DFT results

Q: What does r2SCAN+rVV10 give for ordered CdTe0.75S0.25 in Pmm2, #25?
A: The specific heat capacity at constant volume cV (T = 298 K) is 0.223 J g⁻¹ K⁻¹.

Task: estimate the DFT (r2SCAN) result for Ba4IrO6 in R-3c.
Answer: enthalpy of formation -2.38 eV/atom

Task: estimate the r2SCAN+SOC result for YB2C2 in P4/mbm (remark: The undoped crystal's own electrons and holes change the coefficient by 10 μV/K or more up to 10²¹ per cm³ at 300 K, up to 10²¹ at 600 K and up to 10²¹ at 900 K, and the second set's often at heavier doping and lower temperature too. Those values, of which some even have their sign reversed, hang on the overlap, and on giving electrons and holes the same relaxation time. r2SCAN can close a real gap. HSE06 gives these bands no gap).
Answer: 300 K intrinsic carrier concentration 3.4e+21 per cm³, 600 K intrinsic carrier concentration 3.4e+21 per cm³ and 900 K intrinsic carrier concentration 3.5e+21 per cm³

Q: What does PBEsol+SOC give for Ge1 Sb3 Zr5 in P6_3/mcm, #193?
A: The ħω_p is 2.5 eV, the RMS Fermi speed is 0.31 ×10⁶ m/s, the total DOS at the Fermi level (both spins) is 0.51 per eV per atom, the electron-phonon coupling parameter λep is 0.37, the λtr is 0.37 and the phonon energy at which the cumulative transport electron-phonon coupling reaches half its total is 18 meV.

Q: What does r2SCAN+rVV10 give for B2 K2 Se7 in C2/c, #15 (at 300 K)?
A: The median heat-carrier speed in the most thermally conductive direction is 1.4 km s⁻¹ and the median phonon lifetime (heat-carrying modes, κ_max direction) is 11 ps.

Task: estimate the r2SCAN+SOC result for ordered Cd0.5Zn0.5Se in Cm, #8.
Answer: undoped Seebeck coefficient at 900 K -520 μV K⁻¹

Task: estimate the DFT (r2SCAN) result for Al5C3N in P63/mmc (at 300 K).
Answer: cubic anharmonic force as a percentage of the harmonic force at classical thermal displacements 12, percent 4-phonon contribution to τ⁻¹ of heat-carrying phonons 4 and percent of lattice heat conduction due to interband phonon tunneling 4

Task: estimate the DFT (r2SCAN) result for As1 Mn1 V1 in P4/nmm, #129.
Answer: percent a-axis strain at 1% volumetric strain 0.38 and percent change in lattice parameter c per 1% change in volume 0.24